[r2SCAN] YAu2Zn2Ga2 [R-3m]: N(EF) = 0.33 per eV per atom
[r2SCAN] LaMgPd [Pmma]: N(EF) = 0.66 per eV per atom
[r2SCAN] NiPd2Pt5 [I4/mmm]: N(EF) = 1.03 per eV per atom
[r2SCAN] Hf2CrNi9 [P4/mmm]: N(EF) = 0.63 per eV per atom